Simulation summary

Within PBEsol, K2MgSnTe4 (I-42m) is found to have an average volume per atom of 32.8 Å³ per atom.
Substitutional C on the O site (site 3 of 3) in tetragonal KBa$_3$Nb$_4$O$_{12}$ (#123) (1/24 substitution) was studied in HSE06 (remark: doubtful), where its substitutional energy equals 5.74 eV.
tetragonal Mn$_4$FeAl$_5$ (#123) was studied in PBEsol, where its bulk elastic modulus equals 134 GPa.
The (100) facet of orthorhombic tritin tetraoxide (#55) (d$_{slab}$ = 14.6 Å) was studied in r2SCAN (remark: doubtful: it includes the strain energy of another functional's geometry), where its E$_{surf}$ equals 0.33 J/m^2.
monoclinic SrCaRuCuZn$_6$ (#8) was studied in r2SCAN, where its D$_{calc}$ equals 5.669 g/cm³, its mean nearest-neighbor separation equals 2.532 Å, its a-axis length equals 10.97 Å, its length of lattice vector b equals 6.366 Å, its lattice constant c equals 6.796 Å and its cell angle beta (conventional cell) equals 122.3 degrees.
V substituting for Mg in MgGeAs2 (I-42d) (1 in 10) was studied in HSE06, where its calculated E$_{LUMO}$ − E$_{HOMO}$ equals 0.995 eV, its total spin magnetic moment of the cell equals 3 μ_B and its largest atomic spin magnetic moment equals 2.503 μ_B.
The (001) surface of CaInF6 (Fm-3m) (4.3 Å film) was studied in HSE06, where its calculated E$_{gap}$ equals 0.00 eV.
Within SevenNet-0 (machine-learned potential), the (100) facet of orthorhombic Ba$_3$Al$_2$Ge$_2$ (#71) (d$_{slab}$ = 4.3 Å) is found to have an E$_{surf}$ of 0.48 J/m^2.